DFT results

Task: estimate the r2SCAN result for the H interstitial in In₅Ni₂Sc₄ [P2/m, no. 10].
Answer: H–host binding energy for a single guest atom 0.63 eV, excess volume of the cell with one added H atom over the pristine cell 2.8 Å³ and net spin moment change of the simulation cell after inserting one hydrogen atom 0.00 μB